formula & symmetry & method & remark & formation energy per atom [eV atom⁻¹] \\
\hline
MgLa2SiO6 & I4/m & HSE & - & -3.3 \\
ordered AlP$_{0.4}$As$_{0.6}$ & Imm2 & r²SCAN & - & -0.7 \\
Al$_{3}$Fe$_{4}$GaIr$_{4}$Mn$_{4}$ & P$\bar{4}$3m & HSE & doubtful & -0.4 \\
La$_{3}$PtRh$_{2}$Sn$_{3}$ & P$\bar{6}$2m & SevenNet-0 (machine-learned potential) & - & -0.9 \\
WMo4S10 & Cm & optB88-vdW & doubtful: it includes the strain energy of another functional's geometry & -1.1 \\
Co$_{10}$CuNi & P3m1 & GGA-PBEsol & - & 0.0 \\
CdCuMg$_{3}$Si$_{2}$Zn$_{2}$ & Amm2 & r²SCAN & - & 0.0 \\
As$_{3}$P$_{2}$SbSc$_{6}$ & C2/m & PET-OMat-S (machine-learned potential) & - & -1.3 \\
Ca$_{3}$Cu$_{7}$Mg$_{2}$ & R$\bar{3}$m & MACE-MPA-0 (machine-learned potential) & - & -0.1 \\
AsCsPS$_{7}$V & P1 & GGA-PBEsol & - & -0.5 \\
Fr4HfTe4 & I-42m & PET-MAD-S 1.6+D3(BJ) (machine-learned potential) & - & -1.2 \\
Pb$_{8}$S$_{3}$Se$_{3}$Te$_{2}$ & F222 & PET-OMat-S (machine-learned potential) & - & -0.5 \\